TiH4 in C2/c, 2 GPa by r2SCAN-L → density of states within about 0.2 eV of the Fermi level 0.077 states/eV per atom
MgIn7 in Fm-3m by HSE06 (remark: doubtful) → density of states within about 0.2 eV of the Fermi level 0.460 states/eV per atom
Ta2Co in I4/mcm by HSE06 (remark: doubtful: the average over energy may be far from the value at the Fermi level itself, and can even change the other way) → density of states within about 0.2 eV of the Fermi level 0.586 states/eV per atom
Hf2OsPdP2 in P-4m2 by WC → density of states within about 0.2 eV of the Fermi level 0.029 states/eV per atom
La2AsTe in P63/mmc by HSE12 → density of states within about 0.2 eV of the Fermi level 0.408 states/eV per atom
Co2NiAgAl4 in Pmm2, on the lattice of Co2NiCuAl4 by HISS → density of states within about 0.2 eV of the Fermi level 0.147 states/eV per atom
Y5CoHg4 in P4/mmm, 0.5 GPa by r²SCAN → density of states within about 0.2 eV of the Fermi level 0.641 states/eV per atom, spin polarisation near the Fermi level 1.82 %, largest spin moment on one atom 1.624 μB
VSi in P213 by LDA → density of states within about 0.2 eV of the Fermi level 0.490 states/eV per atom